First-principles data

Within r2SCAN meta-GGA, K₂TiCl₂I₄ (C2/m) (remark: doubtful) is found to have a conduction-band effective mass of 1.59 m₀.
LaAgCdP₂ (P3m1) was studied in optB88-vdW (remark: doubtful), where its conduction-band effective mass equals 0.15 m₀.